Computed values

| crystal | space group | functional | result |
|---|---|---|---|
| HfNbMn2 | P4/mmm, #123 | r²SCAN | formation enthalpy -0.01 eV per atom |
| Ta5Nb2Co6 | R-3m, #166 | MACE-MPA-0 (machine-learned potential) | lowest q = 0 optical phonon frequency ν_opt (minus sign if imaginary) 65.72 1/cm |